DFT results

## rhombohedral In$_5$Al$_2$P$_4$As$_3$ in No. 160
hybrid DFT (HSE06) results
remark: doubtful: it includes the strain energy of another functional's geometry
formation energy: -0.41 eV per atom